Calculated properties

* Bi-substituted ZnO (P63mc, Zn-site dopant fraction 6.25%, dopant concentration 2.6×10²¹ cm⁻³), periodically repeated neutral dopants, lattice constants fixed at the undoped r2SCAN values, no SOC: LAK on r2SCAN geometries (remark: not checked against measurements) shift on doping of the lowest level into which the valence band edge splits -0.576 eV, spectral weight of the lowest level into which the valence band edge splits 11 %, shift on doping of the second-lowest level into which the valence band edge splits 0.055 eV, spectral weight of the second-lowest level into which the valence band edge splits 75 %
* CH₃CH₂OH adsorbed on Ru(0001) precovered with 1.3 cod per nm², 1.59 nm² cell, cod: 1,5-cyclooctadiene: rev-vdW-DF2 net Bader charge on the adsorbate -0.05 e, work function change on adsorption -0.22 eV, highest harmonic wavenumber of the adsorbate 3276 cm-1
* amorphous In-Ga-Zn oxide (In:Ga:Zn = 3:2:1), In atom (bonded to 5 O and 1 H; to 6 O without the defect; 2.23 Å from the defect) at an O vacancy holding one H (charge +1; as H on metal; the missing O was bonded to 3 In and 1 Ga; nearest metals In at 2.1 Å, In at 2.3 Å, In at 2.3 Å, Ga at 2.4 Å and Ga at 3.7 Å): DFT-r2SCAN (remark: such values missed their lab check, which had only other elements; a learned potential made the glass; the sign means little, as η is near 1) quadrupole coupling C_Q of ¹¹⁵In 287 MHz, field-gradient asymmetry η 0.95
* amorphous Ga-Zn-O with Ga:Zn = 1:1, O atom (bonded to 1 Ga and 3 Zn; 3.48 Å from the defect) at interstitial H (charge +1; as a hydroxyl; nearest metals Zn at 2.3 Å, Zn at 2.3 Å, Ga at 2.4 Å, Zn at 2.5 Å and Ga at 3.0 Å): DFT-r2SCAN (remark: such values missed their lab check; a learned potential made the glass) quadrupole coupling C_Q of ¹⁷O 2.91 MHz, field-gradient asymmetry η 0.16
* F-43m AlAs with [Zn_Al] = 1.4×10²¹ cm⁻³ (6.25% of Al sites), periodically repeated neutral dopants, lattice constants fixed at the undoped r2SCAN values, no SOC: HSE06 on r2SCAN geometries (remark: this method missed its lab check) optical effective mass (undoped host with as many holes in rigid bands) 0.554 m_e, unscreened plasma energy (undoped host with as many holes in rigid bands) 1.84 eV
* amorphous Zn2SiO4, reaction Zn-O + HF → Zn-F + H-O of one molecule with one Zn-O bond, at one 2.03 Å bond picked for a low product, with the attacked Zn bonded to 4 O, and the leaving O to 1 Si and 2 Zn at angles of 91° and 139° to the bond, before the molecule comes: r2SCAN+rVV10 (remark: a learned potential made the glass) Bader charge of the attacked Zn 1.34 e, Bader charge of the leaving O -1.46 e
* amorphous InGaZnO4 (cooled at 270 K/ps), metal atom (of those within 4 Å) whose 1s level changes most at interstitial H (charge +1): LAK ΔSCF on r2SCAN geometries (remark: not checked against measurements; a learned potential made the glass; without the cell's charged background, about 0.2 eV higher per unit of positive charge; most sites include a lasting rearrangement of the glass) core-level In 3d binding-energy shift (relative to its element's mean in the defect-free film, mean over 9 sites where that is In) 0.27 eV, core-level In 3d binding-energy shift (relative to its element's mean in the defect-free film, lowest of 9 sites where that is In) -0.04 eV, core-level In 3d binding-energy shift (relative to its element's mean in the defect-free film, highest of 9 sites where that is In) 0.75 eV, core-level In 3d binding-energy shift (relative to its element's mean in the defect-free film, mean over the 4 sites where it's bonded to 5 O) 0.39 eV
* O vacancy with 2 added H atoms near the amorphous La₂O₃/amorphous SiO₂ interface, at a depth of 1.6 Å in amorphous SiO₂ from interface 1: HISS (remark: one site in one model; not checked against measurements) binding energy (positive if bound) relative to 2 free H atoms (charge 0 before and after) 5.18 eV, binding energy (positive if bound) relative to 2 free H atoms (Fermi level at the CBM of amorphous La2O3) 5.18 eV
* TS of the protolysis AlH(CH₃)₂(g) + CH₃CH₂OH(g) → Al(CH₃CH₂O)(CH₃)₂(g) + H₂(g), on the singlet potential energy surface: ωB97X-D3(BJ) Al-H distance (breaking bond) 1.80 Å, Al-H Mayer bond order (breaking bond) 0.51, H-O distance (breaking bond) 1.23 Å, H-O Mayer bond order (breaking bond) 0.38, Al-O distance (forming bond) 1.87 Å, Al-O Mayer bond order (forming bond) 0.65
* alpha-gallium mononitride, (Si_Ga + V_Ga) complex, charge -2, C1 symmetry, local vibrational mode: the highest of 6 found about its light atoms, mainly a stretch of N-Si: DFT-r2SCAN (remark: the defect has a further local mode, which wasn't calculated) isotope shift of the harmonic wavenumber (³⁰Si in place of ²⁸Si at the defect's Si) -7.5 cm-1, isotope shift of the harmonic wavenumber (¹⁵N in place of ¹⁴N at an N 1.69 Å from the defect's Si) -22.8 cm-1
* dissociation of adsorbed CH₃N(C)CH₂C(CH₃)O into adsorbed CH₃N(C)CH₂C(CH₂)O and H on Ni(111): optB88-vdW//rev-vdW-DF2 (remark: not checked against measurements) reaction energy (each species adsorbed separately) -0.26 eV
* reaction MoO2(acac)2* → MoO2(CH3C(O)CHC(CH2)O)(acac)* + H* on Mo(321) precovered with 5.4 Si per nm², 1.67 nm² cell, acac: acetylacetonate: optB88-vdW//rev-vdW-DF2 (remark: the same calculation in rev-vdW-DF2 missed its lab check on clean surfaces' barriers) activation barrier from the adsorbed reactant 0.69 eV, energy of the transition state relative to the gas-phase reactant -3.41 eV